Compound & Space group & Method & Mean interatomic distance between chlorine and its 18 nearest neighbouring atoms [Å] \\
\hline
orthorhombic ordered BiOBr$_{0.5}$Cl$_{0.5}$ & Imma & PBE+D3(BJ) & 3.536 \\